{"compound": "YAg", "space_group": "Pm-3m", "system": "r2SCAN lattice parameters and atomic positions", "method": "r²SCAN + Boltzmann transport with a constant relaxation time", "remark": "this method missed its lab check on Hall coefficients for a constant mean free path", "weak-field ordinary Hall coefficient at 295 K [×10⁻¹⁰ m³/C]": 1.00}
{"compound": "In-Ga-O in the amorphous phase (In:Ga at. ratio 1:1)", "system": "O atom (bonded to 1 In and 2 Ga; 3.95 Å from the defect) at interstitial H (charge +1; as a hydroxyl; nearest metals Ga at 2.4 Å, In at 2.7 Å, In at 2.8 Å, Ga at 3.1 Å and Ga at 3.3 Å)", "method": "r²SCAN", "remark": "not checked against measurements; a learned potential made the glass; without the cell's charged background, about 0.2 eV higher per unit of positive charge; with the core hole its sign may differ", "O 1s BE shift (initial state only) vs. mean O BE of the defect-free film [eV]": 0.25, "change in the atom's initial-state O 1s binding energy on introducing the defect [eV]": -0.10}
{"compound": "cleavage of the Si–N bond of the silicon nitride cluster model Si(NHSiH3)2F-NHSiH3 by HF in aqueous solution", "system": "3 additional explicit water molecules, 1 M etchant, associative mechanism", "method": "ωB97M-V/C-PCM//B3LYP-D4", "remark": "this method missed its lab check; the change with temperature is unreliable; ωB97M-V's Si-N barriers are far below those from measured etch rates", "log10 of the reaction rate per bond in 1/s from the Eyring equation at 80 °C with 1 M etchant": 3.0}
{"compound": "a shorted capacitor of monoclinic (P21/c) ZrO2 (001) between Si-ended CoSi2(001) electrodes", "system": "8 cation planes thick, clamped to the polar phase's lattice, twofold axis a along the polar phase's long axis, fluorite-type CoSi2 strained to fit the film, abrupt single-domain model, planes counted from an interface, mean of both sides", "method": "r²SCAN+rVV10", "remark": "not checked against measurements", "local density of states at the Fermi energy in cation plane 1 [per eV per cation]": 0.086, "local density of states at the Fermi energy in cation plane 2 [per eV per cation]": 0.0045, "local density of states at the Fermi energy in cation plane 3 [per eV per cation]": 0.00029, "local density of states at the Fermi energy in cation plane 4 [per eV per cation]": 1.8e-05}
{"compound": "gas-phase ion-pair formation e⁻ + Ge(OH)(Me-amd) → Ge(OH)⁺ + Me-amd⁻ + e⁻", "system": "Me-amd: N,N'-dimethylacetamidinato", "method": "PBE0-D3(BJ)//ωB97X-D3(BJ)", "remark": "not checked against measurements", "thermodynamic threshold (T = 0 K) [eV]": 8.95}
{"compound": "wurtzite GaN with Mg on 16.7% of the cation sites and Ge on 16.7% of the cation sites", "system": "stress-free, one quasi-random Ga32Mg8Ge8N48 cell, single domain", "method": "GGA-PBEsol", "remark": "not checked against measurements", "piezoelectric modulus e33 [C/m2]": 0.85, "piezoelectric modulus e31 [C/m2]": -0.44, "piezoelectric modulus e15 [C/m2]": -0.30, "effective piezoelectric stress coefficient e31,f of a clamped film [C/m2]": -0.67}
{"compound": "an isolated pair of neutral F and Y atoms", "system": "lowest electronic state found, relative to the separate atoms", "method": "scalar-relativistic LDA", "remark": "not checked against measurements", "interaction energy at a separation of 1 Å [eV]": 45.55, "interaction energy at a separation of 1.1 Å [eV]": 25.54, "interaction energy at a separation of 1.2 Å [eV]": 12.91, "interaction energy at a separation of 1.3 Å [eV]": 4.654, "interaction energy at a separation of 1.4 Å [eV]": -0.751, "interaction energy at a separation of 1.5 Å [eV]": -4.196}
{"compound": "H-terminated Si(110) (apart from the reaction site)", "system": "band of the bend of H bonded to two Si (one mode per cell) at the reacting site after the step SiH3* → SiH* + H2(g) (at two bonded surface atoms (Si-SiH3 and Si-H)), slab model with a cell area of 1.3 nm²", "method": "GGA-PBEsol", "remark": "the product may have lower forms", "harmonic frequency ω [cm⁻¹]": 682}
{"compound": "gas-phase dissociation GaMe2(NEtMe) → GaMe2 + NEtMe", "method": "ωB97M-V//ωB97X-D3(BJ)", "remark": "not checked against measurements", "BDE(0 K) [eV]": 3.37}
{"compound": "monoclinic hafnium(IV) oxide", "space_group": "P2_1/c", "system": "Mn_Hf, total spin moment of 5 μB in the +2 charge state and 4 μB in the +1 charge state", "method": "HISS", "remark": "the spin is unsure; the host itself traps this carrier about as well; this method missed its lab check", "(2+/+) CTL above the VBM [eV]": 0.81, "(2+/+) CTL below the CBM [eV]": 5.76}
{"compound": "4H-carborundum", "space_group": "P6_3mc", "system": "Sb_C, 4H, hex. C site, net charge +1, 1E+20 defects/cc, excl. free-carrier scattering, orientation avg.", "method": "PBEsol (partly with r²SCAN force constants) + T-matrix and Boltzmann transport", "remark": "the same calculation in r2SCAN missed its lab check on dopants that give free carriers; the defect's scattering is probably a little low; from a small supercell, whose images affect the defect strongly", "lattice thermal conductivity κ_L at 300 K including only the force-constant perturbation of the defect [W/mK]": 272}
{"compound": "β-Ga2O3", "space_group": "C2/m", "system": "Ni on Ga's site, on the Ga site with 6 O neighbours at a mean 2.00 Å, net spin 0 μB at charge +1 and 1 μB at charge 0", "method": "r²SCAN", "remark": "such energies were too low in their lab check", "E_em for electron capture at q = +1 (vertical, if radiative) [eV]": 1.35}
{"compound": "XeF2 adsorbed on H-terminated Ge(100)-(2×1) with one H per dimer atom", "system": "coverage 0.78 per nm², reacted: split into Xe (unbound) and 2 × F (on Ge), 2 Xe-F bonds opened", "method": "ωB97M-V//r²SCAN+rVV10", "remark": "not checked against measurements; other products may be lower", "energy change on reactive adsorption of the gas-phase molecule (negative if exothermic) [eV]": -5.71}
{"compound": "hydrogenated a-SiC containing 42 atom % H (Si40C44H60 supercell)", "system": "reaction Si-CH3 + HF → Si-F + CH4 of one molecule with one Si-CH3 bond, one representative site: d(Si–C) = 1.86 Å, attacked Si neighbors 4 C, leaving C neighbors 3 H + 1 Si, ∠Si–C–X = 107°, 113°, 114° from this bond", "method": "r²SCAN+rVV10", "remark": "barely checked against measurements; the glass is a bond-switching model; other bonds change too; probably about 0.2 eV too low, to judge by coupled cluster on molecules", "energy of the transition state with respect to the separated reactants (free molecule and glass) [eV]": 1.61, "transition-state energy above the molecule's lowest state beside the bond [eV]": 1.70}
{"compound": "gaseous HfCl(OMe)3", "system": "name: chlorotrimethoxohafnium", "method": "ωB97M-V//ωB97X-D3(BJ)", "remark": "not checked against measurements; the ion is at best metastable", "anion VDE [eV]": 1.65}
{"compound": "methylated a-SiO2 representing SiOCH, with surface densities of 2.8 nm⁻² for Si-CH3 and 1.4 nm⁻² for OH", "system": "full inhibitor layer of (3-aminopropyl)triethoxysilane (bound by APTES + H* → SiC7H18NO2* + C2H6O), 1.45 nm² slab cell, inhibitor loading 0.7 molecules/nm²", "method": "r²SCAN+rVV10", "remark": "another form might fill its gaps; one patch of a glass that a learned potential made; the slab may have a lower form; this layer may not form", "highest occupied state of the slab referenced to the vacuum level [eV]": -5.77, "conduction-band edge of the slab with respect to the vacuum level [eV]": -1.63}
{"compound": "amorphous Si3N4 with 4.3 F and 4.3 NH per nm²", "system": "surface N atom (bonded to 3 Si; 3.1 Å below the surface's top heavy atom)", "method": "PBEsol ΔSCF on r²SCAN+rVV10 geometries", "remark": "its lab check passed, but had no case like this; one small patch, and a learned potential made the glass; the surface is metastable, as it has a lower form", "N 1s core-electron binding energy (CEBE) relative to vacuum after calibration to a single measured line [eV]": 402.28}
{"compound": "clean W(110) surface after uptake of 3.5 O atoms/nm²", "system": "in-plane supercell area: 0.85 nm2", "method": "r²SCAN+rVV10", "remark": "this method missed its lab check on level shifts", "work function [eV]": 4.84, "work function change relative to the unmodified surface [eV]": -0.09}
{"compound": "hydrogen interstitial (H_i) in a-In-Ga-Zn-O with In:Ga:Zn = 1:2:1", "system": "realization no. 1 of the 171-atom cell", "method": "HSE06 (relaxed in HSE06) + transition-state theory with r²SCAN prefactors", "remark": "a learned potential made the glass; the activation energy is too high, to judge by measurements", "log10 of the defect diffusion coefficient in cm²/s for charge state +1 at 100 °C": -19.2, "log10 of the defect diffusion coefficient in cm²/s for charge state +1 at 200 °C": -15.3, "log10 of the defect diffusion coefficient in cm²/s for charge state +1 at 300 °C": -12.7, "log10 of the defect diffusion coefficient in cm²/s for charge state +1 at 400 °C": -10.9}
{"compound": "carbon", "space_group": "Fd-3m", "system": "Al_C, 0 charge state, S = 1/2, near-C3v symmetry", "method": "PBEsol on HSE06 geometries", "sum of Al atomic spin populations [electrons]": 0.05, "sum of C atomic spin populations [electrons]": 0.95}
{"compound": "Al(C2H5)3Cl* → Al(C2H5)2Cl* + C2H5* reaction on aluminum-terminated γ-TiAl(110)", "method": "RPBE//rev-vdW-DF2", "remark": "only an estimate, as no saddle converged", "E_TS − E_IS, with the adsorbed reactant as initial state [eV]": 0.38}
{"compound": "Al–N bond cleavage in Al(OH)2(H2O)-NHAl(OH)2(H2O) (a cluster model of AlN) by HBr in aqueous solution", "system": "explicit solvation by 3 extra waters, 1 molar etchant in preassociated form, direct channel, not via an adduct", "method": "ωB97M-V/C-PCM//B3LYP-D4", "remark": "this method missed its lab check; the change with temperature is unreliable; the metal has fewer neighbors than in many solids, so may react far more easily than its film; the metal may hold too few waters; ωB97M-V's barriers on metals are below measured ones; forms with a further bridge, which can be much lower, were left out", "log10(k_Eyring/s⁻¹) per bond at 80 °C with 1 mol/L pre-associated etchant": 4.5}
{"compound": "free pair of neutral boron and nickel atoms", "system": "lowest state found, impact parameter b = 0, vs. E_cm", "method": "scalar-relativistic LDA", "remark": "not checked against measurements", "classical turning point at 1 eV [Å]": 1.171, "classical turning point at 3 eV [Å]": 1.125, "classical turning point at 10 eV [Å]": 1.015, "classical turning point at 30 eV [Å]": 0.861, "classical turning point at 100 eV [Å]": 0.672, "classical turning point at 300 eV [Å]": 0.4993}
{"compound": "TiSi2(001) (C54, bare) vs. SiO2 (amorphous, 4.1 OH/nm²)", "system": "initial uptake of HfCl4 after the inhibitor pyridine (100 Pa; a layer with a one-molecule gap in each cell wherever it stays), p_precursor = 10 Pa", "method": "transition-state theory on r²SCAN+rVV10 (no better than guessing on published processes)", "remark": "this method missed its lab check on sticking probabilities; first steps on ideal surfaces, not a film's selectivity; one patch of a glass that a learned potential made; the limits are for a further step that takes 1 s or no time; the slab has a lower form; this approach missed its lab check on selectivity; uptake on TiSi2(001) is rough", "lower limit of the base-10 logarithm of the rate of uptake on TiSi2(001) relative to that on SiO2 at 150 °C": -13.9, "lower limit of the base-10 logarithm of the rate of uptake on TiSi2(001) relative to that on SiO2 at 250 °C": -14.6, "lower limit of the base-10 logarithm of the rate of uptake on TiSi2(001) relative to that on SiO2 at 350 °C": -15.1, "log10 of the TiSi2(001)/SiO2 uptake rate ratio, upper limit, at 150 °C": -1.5, "log10 of the TiSi2(001)/SiO2 uptake rate ratio, upper limit, at 250 °C": -2.1, "log10 of the TiSi2(001)/SiO2 uptake rate ratio, upper limit, at 350 °C": -2.5}